Computed values

With MACE-MPA-0 (machine-learned potential), we obtain for Mn3 Ti2 W1 (P4/mmm, #123) (remark: without LO-TO splitting) a top zone-centre optical mode of 295 cm-1.

Calculations on Au6 Pd1 V1 (C2/m, #12) with SevenNet-l3i5 (machine-learned potential) (remark: without LO-TO splitting) yield a top zone-centre optical mode of 168 cm-1.

With PET-MAD-S 1.6 (machine-learned potential), we obtain for Au2CuGa (Fm-3m) (remark: without LO-TO splitting) a top zone-centre optical mode of 139 cm-1.

Calculations on Ag2 Hf1 Se3 (Cmc21, #36) with MACE-MPA-0 (machine-learned potential) (remark: without LO-TO splitting) yield a top zone-centre optical mode of 234 cm-1.

Calculations on Ag2 Cd1 S1 Te1 (P3m1, #156) with DFT-PBEsol (remark: without LO-TO splitting) yield a top zone-centre optical mode of 271 cm-1.

With MACE-MPA-0 (machine-learned potential), we obtain for Cd1 Hf1 Mg1 O4 (Imma, #74) (remark: without LO-TO splitting) a top zone-centre optical mode of 660 cm-1.

Calculations on Cr1 In4 Mg1 Se8 (R3m, #160) with PET-OMat-S (machine-learned potential) (remark: without LO-TO splitting) yield a top zone-centre optical mode of 244 cm-1.

With PET-OMAD-S (machine-learned potential), we obtain for Cu4 Ge1 Si1 Ti3 (P-6, #174) (remark: without LO-TO splitting) a top zone-centre optical mode of 374 cm-1.

Calculations on Al4 Co1 Ni2 (P4/mmm, #123) with MACE-MPA-0 (machine-learned potential) (remark: without LO-TO splitting) yield a top zone-centre optical mode of 353 cm-1.

Calculations on Al1 Au2 Zr1 (P63/mmc, #194) with SOGGA (remark: without LO-TO splitting) yield a top zone-centre optical mode of 297 cm-1.

Calculations on NiAl3 (Pmmm) (+1.6% biaxial strain in the (001) plane) with DFT-r2SCAN (remark: without LO-TO splitting) yield a top zone-centre optical mode of 419 cm-1.

With DFT-PBEsol, we obtain for Au1 Ni9 Sn2 (P4/mmm, #123) (remark: without LO-TO splitting) a top zone-centre optical mode of 259 cm-1.